First-principles data

## Br₆RbVY in #163
r2SCAN+U+rVV10 results
site moments (V): 2.60 μB

## Cs2MgI3Br in Immm
r2SCAN+rVV10 shifted to the HSE06 gap results
onset of direct absorption at 1 per μm: 4.11 eV
calculated onset above band gap: 0.17 eV
onset of direct absorption at 10 per μm: 5.47 eV
direct absorption at 589 nm: 0.00 per μm
efficiency of an ideal solar cell 0.5 μm thick by direct absorption: 0.0 %